| compound | space group | system | theory | remark | result | observed |
|---|---|---|---|---|---|---|
| (100) BaSr2Pd2 surface | Cmc21, No. 36 | d_slab = 4.5 Å | SevenNet-0 (machine-learned potential) | - | E_surf 0.28 J/m² | - |
| Rb3K2CuAsP | R3m, No. 160 | - | HISS | doubtful | hole effective mass (harmonic mean over directions) 1.436 m_0 | - |
| (100) FrCuO surface | Cmcm, No. 63 | d_slab = 15.2 Å | DFT (r2SCAN) | - | E_surf 0.24 J/m² | - |
| Cu5Al | P-62m | - | PET-OMAD-S (machine-learned potential) | - | formation energy from the elements -0.13 eV/atom | - |
| Ca5Mg4Y | P4/mmm | neutral Ca vacancy (site 3 of 3), 40-atom cell | DFT (r2SCAN) | - | mean outward relaxation of the nearest neighbours around the defect -0.212 Å; maximum host-atom displacement 0.572 Å | - |
| palmierite-type Ba3Nb2O8 | - | Bi_Nb center, substitution level 1/4 | DD-r2SCANH+SOC | - | computed max. energy gap near EF 5.317 eV; computed energy gap between occupied and unoccupied states 5.317 eV | - |
| (110) Fe3Co2 surface | P4/mmm, No. 123 | d_slab = 4.0 Å | DFT (PBEsol) | - | E_surf 2.69 J/m² | - |
| UPO4Cl | Cmcm, No. 63 | - | v2-sregTM | doubtful | electronic density of states near the Fermi level (within about 0.4 eV) 0.405 states/eV per atom; spin polarization ratio near the Fermi energy 99.74 % | - |
| (101) Y3RuNi2 surface | P4/mmm, No. 123 | d_slab = 12.7 Å | DFT (PBEsol) | - | electronic density of states near the Fermi level (within about 0.2 eV) 0.694 states/eV per atom | - |
| MgAg2AsS4 | I-4, No. 82 | v_Mg (q = 0) center, calculated in a cell of 32 atoms | DFT (LDA) | - | electronic density of states near the Fermi level (within about 0.4 eV) 0.278 states/eV per atom | - |
| (100) YCuSTe surface | P21/c, No. 14 | d_slab = 12.4 Å | DFT (PBEsol) | - | computed E_gap 0.62 eV | - |
| tausonite (SrTiO3) | - | C_O center, substitution level 1/24 | M05-2X | - | computed max. energy gap near EF 4.485 eV; computed energy gap between occupied and unoccupied states 4.485 eV; total magnetic moment per cell 2 μB; largest on-site spin moment 0.769 μB | undoped SrTiO3 (Pm-3m): band gap 3.2 eV (bulk) |
| (010) IrCo5 surface | Cm, No. 8 | d_slab = 5.1 Å | DFT (r2SCAN) | - | computed E_gap 0.00 eV | - |
| orthorhombic MgSiN2 | Pna21, No. 33 | vanadium at the Si position, substitution level 1/8 | HISS | - | computed energy gap between occupied and unoccupied states 3.996 eV; total magnetic moment per cell 1 μB; largest on-site spin moment 0.839 μB | - |
| CaGeSeO6 | P312 | - | rVV10 | doubtful | hole effective mass (harmonic mean over directions) 4.202 m_0 | - |
| SrPb2Te3 | P-3m1 | (11-20) surface, 4.6 Å film | DFT (r2SCAN) | - | electron affinity χ 2.67 eV | - |